Simulation summary

Sn3Si8C3 (Cm, monoclinic) by AM05 → density of states N(E) averaged over approximately E_F ± 0.4 eV 0.194 states/eV per atom
Ti2VB2 (P4/mbm, tetragonal) by DFT (LDA) → density of states N(E) averaged over approximately E_F ± 0.4 eV 0.909 states/eV per atom
Rh5Ni2 (I4/mmm, tetragonal), neutral Rh vacancy defect (Vac_Rh) (site 2 of 3), supercell size: 35 atoms by DFT (r2SCAN) → density of states N(E) averaged over approximately E_F ± 0.4 eV 1.312 states/eV per atom, spin polarization ratio near the Fermi energy -16.35 %, net spin magnetic moment per cell 12.99 Bohr magnetons, largest atomic spin magnetic moment 0.928 Bohr magnetons
MgSc2In (C2/m, monoclinic) by hybrid DFT (HSE06) → density of states N(E) averaged over approximately E_F ± 0.4 eV 0.582 states/eV per atom, shear modulus (VRH average) 44.45 GPa, E_Hill 108.1 GPa, isotropic Poisson ratio (VRH) 0.215, polycrystalline longitudinal sound velocity 5.387 km/s, transverse elastic wave velocity in the polycrystal 3.244 km/s
Ti2Pt2NiCuAl2 (P-4m2), Mn substituting for Cu, 1 in 4 by HISS → density of states N(E) averaged over approximately E_F ± 0.4 eV 0.319 states/eV per atom
Ba2Pt3Ga (Pmm2, orthorhombic), neutral Ba vacancy defect (Vac_Ba) (next to 4 Ga and 8 Pt), supercell size: 24 atoms by DFT (r2SCAN) → density of states N(E) averaged over approximately E_F ± 0.4 eV 0.482 states/eV per atom
In9GaSn2 (P4/mmm, tetragonal), neutral Sn vacancy defect (Vac_Sn), supercell size: 24 atoms by vdW-DF-cx → density of states N(E) averaged over approximately E_F ± 0.4 eV 0.485 states/eV per atom
Ba3SnN (Pm-3m, cubic) by optB86b-vdW → density of states N(E) averaged over approximately E_F ± 0.4 eV 1.181 states/eV per atom